DFT results

We ran PBEsol on a single Mn adatom on clean GaAs(110) (no reaction with the surface) (remark: the same calculation in r2SCAN+rVV10 missed its lab check) and found that its binding energy relative to the free atom (positive = bound) is 2.59 eV.